Computed values

formula & case & method & remark & result \\
\hline
SiMe3(OMe) adsorbed on amorphous SiO2 with 4.1 Si-CH3 per nm² & coverage 0.69 per nm², intact & RPBE-D3//r²SCAN+rVV10 & not checked against measurements; one small patch, and a learned potential made the glass & adsorption energy, negative when adsorption is favourable -0.55 eV \\
acetone adsorbed on Si0.5Ge0.5(100)-(2×1), with one H on each dimer atom & coverage 0.82 per nm², intact & HSE06-D3//r²SCAN+rVV10 & not checked against measurements; one random arrangement of the alloy; at best metastable, as a reacted form is lower in r2SCAN+rVV10 & adsorption energy, negative when adsorption is favourable -0.39 eV \\
TiF₄ on clean W(110) & coverage 0.88 per nm², intact & vdW-DF2 & the same calculation in r2SCAN+rVV10 missed its lab check & adsorption energy, negative when adsorption is favourable -1.50 eV \\
Zr(NEtMe)4 adsorbed on Si(100)-(2×1), with one F on each dimer atom & coverage 0.42 per nm², intact & r²SCAN+rVV10 & not checked against measurements; partly dissociated, with a bond stretched by over 18%; at best metastable, as a reacted form is lower in r2SCAN+rVV10 & adsorption energy, negative when adsorption is favourable -1.62 eV \\
adsorbed O₃ on a hydroxylated monoclinic HfO₂(1̄11) slab with 2.3 terminal OH, 2.3 bridging OH and 2.3 H₂O per square nanometre & coverage 0.76 per nm², intact & ωB97M-V//r²SCAN+rVV10 & not checked against measurements & adsorption energy, negative when adsorption is favourable -0.42 eV \\
Zr(OtBu)4 adsorbed on hydroxylated α-Al2O3(0001), with 15.3 bridging OH per nm² & coverage 0.73 per nm², intact & r²SCAN+rVV10 & not checked against measurements & adsorption energy, negative when adsorption is favourable -1.11 eV \\
CH2CO adsorbed on Ru(0001) & - & rev-vdW-DF2 & this method missed its lab check & surface binding energy of the adsorbate, Eb (negative if bound) -2.08 eV; formation energy E_f with respect to gaseous CH₄, H₂O and H₂ 1.78 eV \\
NH₃ on F-precovered Mo(110) (10.7 F/nm²) & 1.12 nm² cell & RPBE//rev-vdW-DF2 & the same calculation in rev-vdW-DF2 missed its lab check on clean surfaces; the layer has a lower arrangement that the search missed & surface binding energy of the adsorbate, Eb (negative if bound) -0.74 eV; adsorption energy relative to that on the clean surface (positive = destabilized) -0.07 eV \\
CpH adsorbed on Rh(111) & - & r²SCAN+rVV10//rev-vdW-DF2 & the same calculation in rev-vdW-DF2 missed its lab check; the slab's lower magnetic state isn't used & surface binding energy of the adsorbate, Eb (negative if bound) -2.66 eV; ΔE_form (ref. CH₄(g) and H₂(g)) 4.10 eV \\
HCHO adsorbed on Ir(111) precovered with 1.9 (MeCp) per nm² & 1.61 nm² cell & r²SCAN+rVV10//rev-vdW-DF2 & the same calculation in rev-vdW-DF2 missed its lab check on clean surfaces & surface binding energy of the adsorbate, Eb (negative if bound) -1.22 eV \\
SiMe3(OMe) adsorbed on bare TiN(100) & coverage 0.86 per nm², intact & vdW-DF2 & the same calculation in r2SCAN+rVV10 missed its lab check & adsorption energy, negative when adsorption is favourable -0.71 eV \\
WCl5 adsorbed on β-Si3N4(0001) with 6.0 NH2 and 6.0 NH per nm² & coverage 0.67 per nm², intact & RPBE-D3//r²SCAN+rVV10 & not checked against measurements & adsorption energy, negative when adsorption is favourable -1.55 eV \\